Calculated properties

- Ba3Fe2O9Te (space group P63mc, #186): PBE+U total magnetic moment per atom 0.00 μ_B/atom
- Ge2O6Ti (space group C2, #5), at the lattice parameters of TiSi2O6: PBEsol (remark: without LO-TO splitting) maximum zone-center phonon frequency (no LO-TO splitting) 938 cm^-1
- Al6AsSb5 (space group Pm, #6), ε_[100] = -3%, uniaxial: PET-MAD-S 1.6 (machine-learned potential) energy relative to the unstrained structure 5.803 meV atom⁻¹, σ_uniaxial (tensile > 0) -2.204 GPa
- CrCuF7Na2 (space group Imma, #74): PBE+U total magnetic moment per atom 0.18 μ_B/atom